First-principles data

When Ga$_4$Pt$_3$Sr in P4/mmm is calculated with HSE, the atomic volume is 19.2 Å³ per atom. When InYN$_2$ in P3m1 is calculated with AM05, the atomic volume is 16.6 Å³ per atom.